Crystal; Symmetry; System; Functional; Remark; Result; experiment
Hf3ZrO8; P-1; tantalum substitutional on hafnium; the study of a defect in HSE06 (with r2SCAN's lattice and size correction); -; "E_C − E_D (HSE06) 1.06 eV; HSE06 defect acceptor level above the VBM 5.06 eV; deepest defect level from the nearest band edge (HSE06) 1.06 eV"; -
rock-salt gallium mononitride; -; -; r2SCAN+rVV10; -; enthalpy of formation -0.2 eV per atom; GaN (P63mc): formation enthalpy = -160 kJ/mol, or -0.85 eV/atom
Mg2In2S5; P-3m1; (0001) surface; r2SCAN+rVV10; -; "semi-local DFT ionization potential (IP) 5.99 eV; CBM depth below vacuum (semi-local functional) 4.43 eV"; -
LiMgAlSe3; Cc; -; r2SCAN; -; enthalpy of formation -1.3 eV per atom; -
Ge2SbTe4; C2/m; interstitial nitrogen atom; r2SCAN+rVV10; -; "ΔV on adding one N atom 14.5 Å^3; net cell magnetic moment change ΔM for one added N atom 0.00 μB"; -
CuCd15Se16; Im-3m; -; B3LYP; -; computed E_gap 0.0 eV; -
Y3RuCu2; P-3m1; -; r2SCAN; -; enthalpy of formation -0.3 eV per atom; -
In3GaN4; P63mc; -; r2SCAN; -; total magnetic moment per atom 0.0 μ_B/atom; -
Mg2Ti4O9; P-3; -; r2SCAN; -; cell volume per atom 10 A^3/atom; -
Li3SbS4; Pmn21; -; evGW0; -; computed E_gap 4.5 eV; -
Sr2Cu2ZrS5; C2/m; -; r2SCAN; without LO-TO splitting; top zone-centre optical mode 336 cm^-1; -
CaGaH5(10-1) surface; P2_1; -; G0W0@r2SCAN, with the vacuum from r2SCAN; -; "electron affinity χ at the G_0W_0 level 1.78 eV; IP (G0W0, most stable surface) 8.56 eV"; -